First-principles data

Task: estimate the r2SCAN result for Ni$_2$AsSe (space group No. 187).
Answer: E$_{form}$ -0.27 eV per atom

Task: estimate the PBE result for KLa$_2$TaO$_6$ (space group No. 14).
Answer: E$_{form}$ -3.02 eV per atom

Q: What does PBE give for NiRuGa$_2$ (space group No. 225)?
A: The E$_{form}$ is -0.31 eV per atom.

Q: What does r2SCAN give for Mn3Se4 (space group Cmmm)?
A: The E$_{form}$ is -0.80 eV per atom.

Q: What does r2SCAN give for Rb$_2$HgF$_6$ (space group No. 139)?
A: The E$_{form}$ is -1.94 eV per atom.

Q: What does r2SCAN give for Ca$_2$Ir$_2$Zn$_2$B (space group No. 139)?
A: The E$_{form}$ is -0.47 eV per atom.

Task: estimate the r2SCAN result for CuAsO$_4$ (space group No. 15).
Answer: E$_{form}$ -0.96 eV per atom

Task: estimate the r2SCAN result for Na$_2$MgIn$_2$S$_5$ (space group No. 160).
Answer: E$_{form}$ -1.19 eV per atom

Q: What does r2SCAN give for TlMgVO$_4$ (space group No. 146)?
A: The E$_{form}$ is -2.36 eV per atom.

Task: estimate the r2SCAN+rVV10 result for LiGaGe (space group P63mc).
Answer: E$_{form}$ -0.32 eV per atom

Task: estimate the r2SCAN+rVV10 result for Rb$_2$(OH)$_2$·H$_2$O (space group No. 44).
Answer: E$_{form}$ -1.35 eV per atom

Q: What does r2SCAN give for Pa$_2$UBi (space group No. 123)?
A: The E$_{form}$ is -0.06 eV per atom.